Simulation summary

PBEsol ΔSCF on r2SCAN geometries predicts that Cl on O's site next to Cl on O's site in Cu2O (Pn-3m) (charge 0, atom: Cu with 1 O at 2.03 Å, 1 Cl at 2.22 Å and 4 Cu at 2.41 to 2.49 Å, part of the defect) (remark: such values missed their lab check, which had only other elements) has a core-level Cu 2p binding-energy shift (relative to the perfect crystal) of 0.10 eV.